DFT results

DFT (r2SCAN) predicts that BCuSSe [#9] has a volume of 15.4 Å³ per atom.

r²SCAN+rVV10 predicts that B2SeS [P63mc] has a volume of 15.1 Å³ per atom.

DFT (r2SCAN) gives Cs2F6GaTl [#225] a volume of 19.2 Å³ per atom.

DFT (r2SCAN) gives HgO3Sb [#162] a volume of 18.3 Å³ per atom.

r²SCAN+rVV10 predicts that Ba2K3Sb3 [#121] has a volume of 40.6 Å³ per atom.

DFT (r2SCAN) predicts that AsLiNi [#62] has a volume of 13.8 Å³ per atom.

rev-vdW-DF2 predicts that Na3HS [Cmcm] has a volume of 19.3 Å³ per atom.

DFT (r2SCAN) gives KNiPo2 [#166] a volume of 30.3 Å³ per atom.